First-principles data

* strontium calcium indium arsenide Sr2CaIn2As4 (C2/m, #12): PET-OMat-S (machine-learned potential) (remark: doubtful: the cell and its end members may not have kept one structure) energy of mixing from Sr3In2As4 and Ca3In2As4 in the C2/m structure -4.633 meV/atom